Computed values

| Crystal | Space group | System | Functional | Remark | Result | observed |
|---|---|---|---|---|---|---|
| Pt (platinum) | - | thin film exposing the (111) face, about 12 Å thick | PBE | - | density of states within about 0.2 eV of the Fermi level 2.085 states/eV per atom | - |
| WMoSe3Te | No. 31 | - | PET-OMat-S+D3(BJ) (machine-learned potential) | - | lowest optical phonon at the zone centre (negative if imaginary) 23.61 cm⁻¹ | - |
| NbW2S6 | No. 8 | two-dimensional structure, 2 layers | PBE | - | density of states within about 0.2 eV of the Fermi level 0.370 states/eV per atom | - |
| RhCo | - | thin film exposing the (100) face, about 8 Å thick ({0001} on the underlying hexagonal axes), with Ni for the outermost Co | PBE | - | net magnetic moment 0.98 μB per atom | - |
| ZrTiFe2H2 | No. 38 | - | r2SCAN | doubtful | net magnetic moment 0.37 μB per atom | - |
| SnSi2 (010) | No. 44 | 6.2 Å film, hydrogen-capped | PET-MAD-S 1.6 (machine-learned potential) | - | surface energy relative to the bulk and H2 molecules 0.404 J/m² | - |
| LaCu2Si2 | I4/mmm | (100) surface, 4.1 Å film | PBEsol | - | density of states within about 0.2 eV of the Fermi level 0.411 states/eV per atom | - |
| HfWO4 (010) | No. 47 | 10.3 Å film | PBE | - | density of states within about 0.2 eV of the Fermi level 0.652 states/eV per atom | - |
| ordered W0.5Mo0.5Se2 | No. 187 | V(Se)^{0} (next to 3 W), 24-atom cell | PBE+D3(BJ) | - | mean outward shift of the defect site's first shell of neighbours -0.078 Å; largest shift of a host atom 0.096 Å | - |
| TiMoS4 | No. 187 | V(S)^{0} (next to 3 Mo), 24-atom cell | r2SCAN+rVV10 | - | density of states within about 0.4 eV of the Fermi level 0.287 states/eV per atom | - |
| SnGe7Si4 | No. 156 | - | PBEsol | - | elastic constant C33 162.7 GPa; elastic constant C44 37.62 GPa; Poisson's ratio (Hill average) 0.244; Vickers hardness (empirical estimate) 6.738 GPa | - |
| MgMnMo2N4 | No. 164 | Cd(Mg), 1 in 4 | r2SCAN | - | density of states within about 0.4 eV of the Fermi level 0.277 states/eV per atom; spin polarisation near the Fermi level -8.34 %; net spin moment of the cell 12.04 μB; largest spin moment on one atom 2.670 μB | - |
| CaCu2Si2 | I4/mmm | - | PBEsol | - | density of states within about 0.4 eV of the Fermi level 0.320 states/eV per atom | - |
| bct Sn | I4/mmm | (100) surface, 7.9 Å film | PET-OMAD-S (machine-learned potential) | - | surface energy 0.59 J/m² | Sn (I41/amd): mean surface energy 0.68 J/m² (polycrystal) |
| zinc-blende AlP | F-43m | (110) surface, 11.6 Å film | r2SCAN0 | - | electron affinity 3.99 eV | - |
| ordered CdS0.25Se0.75 (010) | No. 8 | 10.6 Å film | r2SCAN+D3(BJ)-ATM | doubtful: it includes the strain energy of another functional's geometry | surface energy 0.44 J/m² | - |
| K5AuAsP | No. 186 | - | HSE06+D3(BJ) | - | computed band gap 1.16 eV | - |
| PbSiN2 | No. 156 | - | SCAN | - | mean electron effective mass 0.55 electron masses | - |
| AlPO4 (aluminum phosphate) | No. 82 | - | mBJ | - | computed band gap 9.09 eV | AlPO4 (phase not stated): optical gap 8.1 eV |
| LuNi2B2C (lutetium nickel borocarbide) | No. 139 | V(B)^{0}, 30-atom cell, from the pure elements | PET-MAD-S 1.6 (machine-learned potential) | - | formation energy 2.33 eV | - |
| C15 ZrFe2 | Fd-3m | neutral Zr-on-Fe antisite, 24-atom cell | PBEsol | - | density of states within about 0.4 eV of the Fermi level 1.021 states/eV per atom; spin polarisation near the Fermi level -11.66 %; net spin moment of the cell 18.97 μB; largest spin moment on one atom 1.592 μB | - |
| MgTiN2 (001) | No. 62 | 3.6 Å film | PBE+rVV10L | - | computed smallest direct gap 2.201 eV | - |
| MgZnTe2 | P3m1 | (11-20) surface, 4.4 Å film | HSE06@PBE | - | computed smallest direct gap 3.614 eV | - |
| TaVC2 (110) | No. 123 | 10.9 Å film | PBE | - | surface energy 1.37 J/m² | - |